At the DFT-r2SCAN level, perovskite TiLaO3 [Pnma] shows a G-modulus of 73 GPa and a tensile modulus of 193 GPa.
At the DFT-r2SCAN level, ZnLaRbTe3 [C2/m] shows an atomic volume of 38 Å³ per atom.
According to r2SCAN+rVV10, BaSnF6 [R-3] has a ΔH_f of -3.4 eV per atom.
At the DFT-r2SCAN level, Ga2SrBa3Sb2O12 [Pn-3m] shows a G-modulus of 94 GPa and a tensile modulus of 235 GPa.
According to r2SCAN+rVV10, SnAl2ZnAs4 [I-4] has a crystal density of 4.69 g cm⁻³, an energy relative to competing phases of 4 meV atom⁻¹ and an atomization energy per atom of 3.53 eV per atom.
At the DFT-PBEsol level, InP [Pa-3] shows a net magnetization of 0.0 Bohr magnetons per atom.
According to DFT-HSE06, Ti19Zn10O48 [C2] has a crystal density of 4.54 g cm⁻³ and an energy relative to competing phases of 60 meV atom⁻¹.
According to r2SCAN+U, a (01-12)-oriented surface of Mo2Ra3O9 [R-3c] (against: GaAs) has a semi-local DFT ionization potential (IP) of 5.93 eV and an E_vac − E_CBM (semilocal DFT) of 2.77 eV.
At the DFT-r2SCAN level, a (20-21)-oriented surface of PtScP [P-62m] shows a surface formation energy of 1.2 J m⁻².
According to a learned potential, on a structure that the potential relaxed and DFT didn't, AgCaGe3 [Pm-3n] has a MLIP-relaxed volume (no DFT relaxation) of 20.98 Å³ per atom, an energy of formation ΔE_f from a machine-learned interatomic potential at the geometry optimized with that potential rather than DFT of -0.105 eV per atom and a machine-learned force field energy above the hull of competing phases (MLFF-optimised geometry, not optimised by DFT) of 196 meV atom⁻¹.
According to r2SCAN+U, Ir4Cu4BiBa7O24 [P1] (remark: the magnetic order is undecided) has a largest local moment of 1.11 Bohr magnetons, a saturation magnetisation μ_0M_s of 0.02 T, an absolute value of the spin polarization at E_F of 50 % and a ferromagnetic stabilization energy relative to the lowest competing magnetic order of -7 meV per magnetic atom.
At the DFT-r2SCAN level, Zn2BiLi3O6 [C2/m] shows a bulk modulus B of 109 GPa.